DFT results

Formula; Space group; Case; Theory; Remark; Magnetic moment [μB per atom]
CrTaNbC3; No. 38; AFM stacking of FM (100) layers; RPBE; -; 0.00
Co5Ag6Al; No. 156; -; BLYP; -; 0.71
Ba6EuF12Cl2; P-6; -; PBE+U; -; 0.33
alpha-MnS; -; -; GGA-PBE; not the ground state; 2.25